[PBEsol] tetragonal ZnCdO₂ in P4/mmm: cell volume per atom = 12 A^3/atom
[PBE] tetragonal V₂ErGdO₈ in I4̄m2: cell volume per atom = 14 A^3/atom
[rigid-ion Morse (force field)] rhombohedral cobalt metastannate in R3̄: cell volume per atom = 11 A^3/atom
[SevenNet-l3i5 (machine-learned potential)] monoclinic Na₄SiGeO₆ in Cm: cell volume per atom = 14 A^3/atom